DFT results

SnZrI4Cl2 (space group P-1) was studied in PET-OMAD-S (machine-learned potential), where its incompressibility equals 13 GPa. Ta2TiMoP4 (space group Pmm2) was studied in PBEsol, where its incompressibility equals 201 GPa.